Computed values

Task: estimate the r2SCAN meta-GGA result for TaPu$_2$Na$_3$N$_6$ in C2/m.
Answer: formation energy -1.00 eV/atom

Q: What does r2SCAN+U+rVV10 give for MnBa$_2$TlCl$_8$ in P$\bar{1}$?
A: The formation energy is -2.05 eV/atom.

Q: What does r2SCAN+rVV10 give for AlCl5 in Cm, #8?
A: The formation energy is -1.19 eV/atom.

Q: What does r2SCAN+rVV10 give for C$_{20}$H$_{14}$ClNO$_3$ in P$\bar{1}$?
A: The formation energy is -0.17 eV/atom.

Task: estimate the r2SCAN meta-GGA result for AlZnCuRu in Pmmm.
Answer: formation energy -0.36 eV/atom

Task: estimate the r2SCAN+rVV10 result for C$_{15}$H$_{15}$Br$_2$NO$_4$ in P$\bar{1}$.
Answer: formation energy -0.25 eV/atom

Task: estimate the r2SCAN meta-GGA result for Rh$_6$CaSi$_4$ in P$\bar{6}$m2.
Answer: formation energy -0.96 eV/atom

Task: estimate the r2SCAN+rVV10 result for La$_6$As$_2$PS$_3$ in C2/m.
Answer: formation energy -2.18 eV/atom

Q: What does r2SCAN+rVV10 give for SnSr$_2$I$_6$ in C2/m?
A: The formation energy is -1.46 eV/atom.

Q: What does r2SCAN meta-GGA give for AlMnW in I4mm?
A: The formation energy is -0.01 eV/atom.

Q: What does r2SCAN+U give for NiLi$_2$Br$_4$ in Cmmm?
A: The formation energy is -1.28 eV/atom.

Task: estimate the r2SCAN meta-GGA result for Rb$_2$GeW$_3$O$_{12}$ in C2.
Answer: formation energy -2.29 eV/atom